Simulation summary

low-density amorphous structure of InGaZnO<sub>4</sub> at 5.24 grams per cubic centimetre, O atom (bonded to 2 Ga and 1 Zn; 3.58 Å from the defect) at interstitial H (charge -1; as a hydroxyl; nearest metals Zn at 2.7 Å, In at 2.7 Å, Ga at 3.0 Å, Ga at 3.1 Å and In at 3.2 Å); r2SCAN (remark: such values missed their lab check; a learned potential made the glass; metals trap two of the electrons, and in HSE06 such forms are almost never as stable as charge +1; includes a lasting rearrangement of the glass); nuclear quadrupole coupling constant C_Q of ¹⁷O 4.55 MHz; EFG asymmetry parameter η 0.73